{"compound": "tetragonal AlCuBr4", "space_group": "P-42c, #112", "method": "r²SCAN and r²SCAN+rVV10", "remark": "signs depend on the cell's orientation", "ions' part of the Pockels coefficient (r63) [pm/V]": -1.61, "ions' part of the Pockels coefficient (r41) [pm/V]": -1.54}
{"compound": "tetragonal AlAsO4", "space_group": "I-4, #82", "method": "r²SCAN", "remark": "signs depend on the cell's orientation", "ions' part of the Pockels coefficient (r63) [pm/V]": -0.43, "ions' part of the Pockels coefficient (r41) [pm/V]": -0.28, "ions' part of the Pockels coefficient (r13) [pm/V]": -0.58, "ions' part of the Pockels coefficient (r51) [pm/V]": -0.49}
{"compound": "monoclinic BiAlB2O6", "space_group": "C2, #5", "method": "r²SCAN", "remark": "signs depend on the cell's orientation", "ions' part of the Pockels coefficient (r61) [pm/V]": -3.65, "ions' part of the Pockels coefficient (r63) [pm/V]": 1.24, "ions' part of the Pockels coefficient (r41) [pm/V]": 1.04, "ions' part of the Pockels coefficient (r12) [pm/V]": -2.39, "ions' part of the Pockels coefficient (r22) [pm/V]": -2.88, "ions' part of the Pockels coefficient (r43) [pm/V]": -1.66}
{"compound": "rhombohedral Sn3Sr14As12", "space_group": "R3, #146", "method": "r²SCAN and r²SCAN+rVV10", "remark": "signs depend on the cell's orientation", "ions' part of the Pockels coefficient (r33) [pm/V]": -2.47, "ions' part of the Pockels coefficient (r51) [pm/V]": -0.74, "ions' part of the Pockels coefficient (r22) [pm/V]": 0.04, "ions' part of the Pockels coefficient (r13) [pm/V]": -1.14, "ions' part of the Pockels coefficient (r11) [pm/V]": 0.21, "ions' part of the Pockels coefficient (r41) [pm/V]": -0.42}
{"compound": "orthorhombic Te2SO7", "space_group": "Pmn21, #31", "method": "r²SCAN and r²SCAN+rVV10", "remark": "signs depend on the cell's orientation", "ions' part of the Pockels coefficient (r33) [pm/V]": 9.26, "ions' part of the Pockels coefficient (r23) [pm/V]": 5.59, "ions' part of the Pockels coefficient (r13) [pm/V]": 4.82, "ions' part of the Pockels coefficient (r42) [pm/V]": 2.19, "ions' part of the Pockels coefficient (r51) [pm/V]": -0.77}
{"compound": "orthorhombic RhAsS", "space_group": "Pca21, #29", "method": "r²SCAN", "remark": "signs depend on the cell's orientation", "ions' part of the Pockels coefficient (r33) [pm/V]": 0.30, "ions' part of the Pockels coefficient (r42) [pm/V]": 0.03, "ions' part of the Pockels coefficient (r23) [pm/V]": 0.01, "ions' part of the Pockels coefficient (r13) [pm/V]": 0.02, "ions' part of the Pockels coefficient (r51) [pm/V]": 0.04}
{"compound": "orthorhombic SnGeSe2", "space_group": "Pmc21, #26", "method": "r²SCAN and r²SCAN+rVV10", "remark": "signs depend on the cell's orientation", "ions' part of the Pockels coefficient (r33) [pm/V]": -8.45, "ions' part of the Pockels coefficient (r42) [pm/V]": -0.87, "ions' part of the Pockels coefficient (r23) [pm/V]": -0.81, "ions' part of the Pockels coefficient (r13) [pm/V]": -0.49, "ions' part of the Pockels coefficient (r51) [pm/V]": -0.32}
{"compound": "orthorhombic AlZnON", "space_group": "Pmc21, #26", "method": "r²SCAN", "remark": "signs depend on the cell's orientation", "ions' part of the Pockels coefficient (r33) [pm/V]": 1.39, "ions' part of the Pockels coefficient (r42) [pm/V]": -0.59, "ions' part of the Pockels coefficient (r23) [pm/V]": -0.54, "ions' part of the Pockels coefficient (r13) [pm/V]": -0.37, "ions' part of the Pockels coefficient (r51) [pm/V]": -0.06}
{"compound": "tetragonal BaTe3", "space_group": "P-421m, #113", "method": "r²SCAN and r²SCAN+rVV10", "remark": "signs depend on the cell's orientation", "ions' part of the Pockels coefficient (r63) [pm/V]": 4.17, "ions' part of the Pockels coefficient (r41) [pm/V]": 0.38}
{"compound": "tetragonal TiHfBa2O6", "space_group": "P4mm, #99", "method": "r²SCAN", "remark": "signs depend on the cell's orientation", "ions' part of the Pockels coefficient (r51) [pm/V]": 9.75, "ions' part of the Pockels coefficient (r33) [pm/V]": 4.06, "ions' part of the Pockels coefficient (r13) [pm/V]": 2.59}
{"compound": "GaAsO3", "space_group": "Cm", "method": "r²SCAN", "remark": "signs depend on the cell's orientation", "ions' part of the Pockels coefficient (r33) [pm/V]": 2.01, "ions' part of the Pockels coefficient (r11) [pm/V]": -2.19, "ions' part of the Pockels coefficient (r21) [pm/V]": -1.17, "ions' part of the Pockels coefficient (r62) [pm/V]": -1.11, "ions' part of the Pockels coefficient (r53) [pm/V]": -0.49, "ions' part of the Pockels coefficient (r23) [pm/V]": 0.69}
{"compound": "orthorhombic AlAgTeSe", "space_group": "I212121, #24", "method": "r²SCAN and r²SCAN+rVV10", "remark": "signs depend on the cell's orientation", "ions' part of the Pockels coefficient (r41) [pm/V]": -1.08, "ions' part of the Pockels coefficient (r52) [pm/V]": -0.60, "ions' part of the Pockels coefficient (r63) [pm/V]": -0.59}
{"compound": "hexagonal In3PO4", "space_group": "P63, #173", "method": "r²SCAN", "remark": "signs depend on the cell's orientation", "ions' part of the Pockels coefficient (r51) [pm/V]": 5.65, "ions' part of the Pockels coefficient (r33) [pm/V]": 2.55, "ions' part of the Pockels coefficient (r13) [pm/V]": 0.82, "ions' part of the Pockels coefficient (r41) [pm/V]": 0.56}
{"compound": "monoclinic Bi3Se5O14F", "space_group": "P21, #4", "method": "r²SCAN", "remark": "signs depend on the cell's orientation", "ions' part of the Pockels coefficient (r22) [pm/V]": 1.91, "ions' part of the Pockels coefficient (r61) [pm/V]": 1.37, "ions' part of the Pockels coefficient (r52) [pm/V]": 0.78, "ions' part of the Pockels coefficient (r12) [pm/V]": 0.46, "ions' part of the Pockels coefficient (r32) [pm/V]": -0.83, "ions' part of the Pockels coefficient (r43) [pm/V]": -0.48}
{"compound": "orthorhombic Au2O7Se2", "space_group": "Pba2, #32", "method": "r²SCAN and r²SCAN+rVV10", "remark": "signs depend on the cell's orientation", "ions' part of the Pockels coefficient (r33) [pm/V]": -1.03, "ions' part of the Pockels coefficient (r42) [pm/V]": -0.36, "ions' part of the Pockels coefficient (r23) [pm/V]": -0.35, "ions' part of the Pockels coefficient (r51) [pm/V]": 0.02, "ions' part of the Pockels coefficient (r13) [pm/V]": 0.23}
{"compound": "CdZnS2", "space_group": "I-42d", "method": "r²SCAN", "remark": "signs depend on the cell's orientation", "ions' part of the Pockels coefficient (r63) [pm/V]": -0.98, "ions' part of the Pockels coefficient (r41) [pm/V]": -0.77}
{"compound": "monoclinic Na2C2O4N8·3H2O", "space_group": "C2, #5", "method": "r²SCAN", "remark": "signs depend on the cell's orientation", "ions' part of the Pockels coefficient (r41) [pm/V]": 1.39, "ions' part of the Pockels coefficient (r52) [pm/V]": 1.27, "ions' part of the Pockels coefficient (r61) [pm/V]": -0.63, "ions' part of the Pockels coefficient (r43) [pm/V]": -1.29, "ions' part of the Pockels coefficient (r22) [pm/V]": -0.30, "ions' part of the Pockels coefficient (r63) [pm/V]": 0.40}
{"compound": "tetragonal InCo2Nb2Sb", "space_group": "I-42d, #122", "method": "r²SCAN", "remark": "signs depend on the cell's orientation", "ions' part of the Pockels coefficient (r63) [pm/V]": 0.94, "ions' part of the Pockels coefficient (r41) [pm/V]": 0.92}
{"compound": "orthorhombic SiO2", "space_group": "Cmc21, #36", "method": "r²SCAN", "remark": "signs depend on the cell's orientation", "ions' part of the Pockels coefficient (r13) [pm/V]": -0.06, "ions' part of the Pockels coefficient (r42) [pm/V]": -0.04, "ions' part of the Pockels coefficient (r33) [pm/V]": 0.04, "ions' part of the Pockels coefficient (r51) [pm/V]": -0.03, "ions' part of the Pockels coefficient (r23) [pm/V]": -0.12}
{"compound": "tetragonal In2ZnSe4", "space_group": "P-42m, #111", "method": "r²SCAN and r²SCAN+rVV10", "remark": "signs depend on the cell's orientation", "ions' part of the Pockels coefficient (r41) [pm/V]": -1.03, "ions' part of the Pockels coefficient (r63) [pm/V]": 0.24}
{"compound": "tetragonal Ti3ZnLa2O10", "space_group": "I-4m2, #119", "method": "r²SCAN", "remark": "signs depend on the cell's orientation", "ions' part of the Pockels coefficient (r13) [pm/V]": -1.23, "ions' part of the Pockels coefficient (r51) [pm/V]": 0.89}
{"compound": "triclinic Ga2MgTeSe3", "space_group": "P1, #1", "method": "r²SCAN and r²SCAN+rVV10", "remark": "signs depend on the cell's orientation", "ions' part of the Pockels coefficient (r41) [pm/V]": -0.41, "ions' part of the Pockels coefficient (r52) [pm/V]": -0.33, "ions' part of the Pockels coefficient (r63) [pm/V]": 0.08, "ions' part of the Pockels coefficient (r23) [pm/V]": -0.23, "ions' part of the Pockels coefficient (r11) [pm/V]": -0.40, "ions' part of the Pockels coefficient (r53) [pm/V]": -0.34}
{"compound": "trigonal V5Tl3O14", "space_group": "P31m, #157", "method": "r²SCAN", "remark": "signs depend on the cell's orientation", "ions' part of the Pockels coefficient (r51) [pm/V]": 7.60, "ions' part of the Pockels coefficient (r13) [pm/V]": 1.66, "ions' part of the Pockels coefficient (r33) [pm/V]": -4.64, "ions' part of the Pockels coefficient (r11) [pm/V]": 1.76}
{"compound": "BiNb3(PO4)6", "space_group": "R3", "method": "r²SCAN", "remark": "signs depend on the cell's orientation", "ions' part of the Pockels coefficient (r33) [pm/V]": 0.98, "ions' part of the Pockels coefficient (r11) [pm/V]": -0.31, "ions' part of the Pockels coefficient (r13) [pm/V]": -0.20, "ions' part of the Pockels coefficient (r22) [pm/V]": -0.02, "ions' part of the Pockels coefficient (r41) [pm/V]": -0.30, "ions' part of the Pockels coefficient (r51) [pm/V]": 0.45}